r2SCAN+rVV10 gives ordered TlW₀.₅Mo₀.₅O₄ (P3, no. 143) a magnetic moment of 0.00 μB per atom.
r2SCAN+rVV10 gives Bi₃Cl₇S (P3m1, no. 156) a magnetic moment of 0.00 μB per atom.
DFT (r2SCAN) predicts that Nd₈O₁₉Se₉Ti₈ (Pm, no. 6) (remark: 4f moments left out) has a magnetic moment of 0.00 μB per atom.
r2SCAN+rVV10 gives BrSY (Pmmn, no. 59) a magnetic moment of 0.00 μB per atom.
DFT (r2SCAN) gives HfTc4Ga (Cmmm) a magnetic moment of 0.00 μB per atom.
r2SCAN+U gives F₆HgMn (R-3, no. 148) a magnetic moment of 0.38 μB per atom.
DFT (r2SCAN) predicts that MoMnGaC (P63mc) has a magnetic moment of 0.52 μB per atom.
r2SCAN+rVV10 gives BrClRb (I4/mmm, no. 139) a magnetic moment of 0.00 μB per atom.